We ran r²SCAN on O4PdRu in P21/c and found that its bulk modulus divided by modulus of rigidity is 2.23, its longitudinal acoustic velocity is 7.07 km/s, its shear wave velocity is 3.75 km/s, its average sound velocity is 4.19 km/s, its Debye temperature T_D is 568 K and its theoretical minimum κ_L is 1.7 W/m·K.

We ran r²SCAN on Sc6CoTe2 in P-62m and found that its average Bader charge of Sc is 1.18 e, its average Bader charge of Co is -3.34 e and its average Bader charge of Te is -1.88 e.

When GeInNi2 in P21/m is calculated with r²SCAN, the real part of the dielectric constant at a wavelength of 633 nm is -6.1 and the imaginary part of the dielectric function at 633 nm is 15.

When AsCuSSi in R3m is calculated with r²SCAN, the basal-plane hole effective mass is 0.45 m_0 and the effective mass of holes in the c direction is 1.4 m_0.

We ran r2SCAN+U on FeO3Tl in Pnma and found that its average Bader charge of Tl is 1.62 e, its average Bader charge of Fe is 1.93 e and its average Bader charge of O is -1.18 e.

When Mn2TaZr in P4/mmm is calculated with r²SCAN, the compression modulus is 190 GPa.

When AsCdCl6Tl in P312 is calculated with HSE, the computed band gap is 3.64 eV.

We ran r2SCAN+rVV10 on In4Se8Sn in R3m and found that its shortest In–Se bond length is 2.58 Å and its shortest Sn–Se bond length is 2.65 Å.

When C17H14CoN2O4 in P-1 is calculated with r2SCAN+rVV10, the average Bader charge of N is -1.33 e, the average Bader charge of H is 0.07 e, the average Bader charge of Co is 1.35 e, the average Bader charge of C is 0.31 e and the average Bader charge of O is -1.26 e.

When Ga2NiSc in Cmcm is calculated with r²SCAN, the dip position in the reflection spectrum is 420 nm and the reflectance R(λ_dip) is 43 %.

When C18H16N2O in P-1 is calculated with r2SCAN+rVV10, the mean atoms-in-molecules (AIM) basin volume for C is 9.8 Å^3, the mean atoms-in-molecules (AIM) basin volume for H is 6.2 Å^3, the mean atoms-in-molecules (AIM) basin volume for O is 16.6 Å^3 and the mean atoms-in-molecules (AIM) basin volume for N is 15.9 Å^3.

When PSeU in P4/nmm is calculated with r²SCAN, the n(U 6d) per atom summed over filled states is 2.5, the n(U 5f) per atom summed over filled states is 3.0, the E_F-referenced center of mass of the occupied U 5f partial DOS is -0.60 eV, the n(P 3p) per atom summed over filled states is 3.3, the E_F-referenced center of mass of the occupied P 3p partial DOS is -3.11 eV and the n(Se 4p) per atom summed over filled states is 4.3.